Simulation summary

## interstitially incorporated H close to where the HfO2/SiO2 stack meets a strained Si0.75Ge0.25(001) layer pseudomorphic to Si, 0.3 Å into the amorphous SiO2 from interface 4, the lower (001) face of Si0.75Ge0.25 against SiO2, bonded to 1 O at charge +1, bonded to 1 Si at charge -1
HSE results
remark: one site in one model; its rebonding leaves an atom further out short of a bond; this method missed its lab check
isotropic part of the 73Ge hyperfine tensor at the atom with the largest spin, charge state 0: -129.4 MHz

## single Mg atom adsorbed on Ta(100)
transition-state theory on RPBE with r²SCAN+rVV10's prefactor results
remark: the same calculation in r2SCAN+rVV10 missed its lab check on barriers
adatom hop rate per path along the easy diffusion direction at 25 °C: 760000 s⁻¹
adatom hop rate per path along the easy diffusion direction at 100 °C: 1.9e+07 s⁻¹
adatom hop rate per path along the easy diffusion direction at 250 °C: 7.3e+08 s⁻¹
adatom hop rate per path along the easy diffusion direction at 400 °C: 5.6e+09 s⁻¹

## Nb at the Rh(111)/β-Si3N4(0001) coincidence interface, one solute per 1.56 nm² of interface, lattice-matched at 25:3 surface cells with a 30° twist, mismatch strain of 2% and 2% taken up by Si3N4
r²SCAN results
remark: this method missed its lab check; an idealized interface, with no sites tried inside the Si3N4; the host has moments that may be an artifact; the fracture surfaces are metastable; includes a transfer of charge that parted faces wouldn't have
change in ideal work of separation per segregant atom, Rice-Wang thermodynamic model, segregant on the Si3N4 fracture surface (negative if embrittling): 2.48 eV
change in interfacial work of separation ΔW_sep per area, solute on the Si3N4 side after fracture: 0.25 J/m2

## an extra Sb atom in amorphous Ta2N, relaxed from the largest voids, mean over sites
r²SCAN results
remark: this method missed its lab check; a learned potential made the glass; other atoms move most in some hops; some hops don't start from their lowest state; single hops understate the barrier to diffusion
minimum migration energy for one hop: 2.10 eV